Computed values

Compound; Space group; Case; Functional; Remark; Result; lab value
orthorhombic Hg3SSeTe; Imm2; -; DFT-HSE06; -; theoretical gap between filled and empty levels 0.034 eV; -
monoclinic InGa3N2As2; Pm; neutral V_Ga (site 1 of 3), 32 atoms per supercell, pure elements as reference; OFR2; doubtful: it includes the strain energy of another functional's geometry; defect formation energy 1.93 eV; -
tetragonal Ga3BP4; P-4m2; Sn_Ga (site 2 of 2), 1/12 substitution; DFT-PBEsol; doubtful; "net spin moment of the cell 0.138 μB; largest spin moment on one atom 0.011 μB"; -
Zr2TiGe2; P4/mbm; (101) surface, 11.6 Å film; DFT-HSE06; doubtful: it includes the strain energy of another functional's geometry; surface energy 2.22 J/m2; -
orthorhombic LaFeAl4(001); Pmma; 6.9 Å thick layer; AM05; -; net moment 0.23 μB/atom; -
tetragonal ZrVN2; P4/mmm; -; AM05; -; net moment 0.29 μB/atom; -
orthorhombic Mg3V2O8; Cmce; Ge_V, 1/4 substitution; B3PW91; -; "theoretical widest gap near the Fermi level 3.451 eV; net spin moment of the cell 1 μB; largest spin moment on one atom 0.325 μB"; undoped Mg3V2O8 (Cmce): optical gap = 3.85 eV (fundamental absorption boundary, optical absorption)
Ba2NiPtO6; P3m1; -; revM06; -; theoretical band gap 4.46 eV; -
monoclinic Zr2VS4Te2; Cm; atomically thin sheet, 2 ML; r2SCAN+D3(BJ); -; cleavage energy 0.30 J/m2; -
monoclinic HfZrS4; C2/m; atomically thin sheet, 1L; r2SCAN+D3(BJ); -; electron affinity 5.20 eV; -
Ba2Au3; R-3m; -; HSEsol; -; theoretical band gap 0.00 eV; -
rhombohedral BaSrPtZn; R3m; neutral Sr_Pt, 28 atoms per supercell, pure elements as reference; DFT-r2SCAN; -; defect formation energy 4.10 eV; -
rhombohedral PbZrO3; R-3c; -; DFT-PBEsol; -; theoretical band gap 2.64 eV; -
monoclinic Cs3Rb2I5(100); C2/m; 15.3 Å thick layer; DFT-PBEsol; -; electron affinity 1.84 eV; -
cubic RuAl12; Im-3; neutral C_i, 26 atoms/cell; DFT (LDA); -; density of states within about 0.4 eV of the Fermi level 0.321 states/eV per atom; -
orthorhombic Mg2MnSe3(100); Imm2; 4.2 Å thick layer; DFT-HSE06; not the ground state; ionization energy 6.47 eV; -